We ran r2SCAN+U on MnVSb2O8 (Cmmm) and found that its mean atomic volume is 11 Å³/atom.

We ran r2SCAN meta-GGA on scandium manganese tin germanide (ScMn6Sn4Ge2) (P6/mmm, #191) and found that its principal EFG component V_zz at the Sc site is -1.88 ×10²¹ V/m², its scandium electric field gradient (EFG) asymmetry parameter is 0.11, its modulus of the scandium nuclear quadrupole coupling e²Qq/h is 10.0 MHz, its highest zero-field quadrupole resonance frequency of the Sc nuclei is 2.15 MHz, its principal EFG component V_zz at the Mn site is -4.76 ×10²¹ V/m² and its manganese electric field gradient (EFG) asymmetry parameter is 0.71.

We ran r2SCAN meta-GGA on the La-Y-Rh compound LaY5Rh6 (Immm, #71) and found that its ratio of absorption cross-section to particle volume for a small sphere suspended in water at wavelengths of 400 to 700 nm is 21 μm²/μm³ and its ratio of absorption cross-section to particle volume for a small sphere suspended in water at wavelengths of 700 to 1350 nm is 6.4 μm²/μm³.

When actinium silver chloride (AcAgCl4) (C2/m, #12) is calculated with r2SCAN+rVV10, the effective hole mass parallel to b is 1.1 m_0, the hole effective mass along a is 4.9 m_0 and the m_h* (⊥ ab plane) is 39 m_0.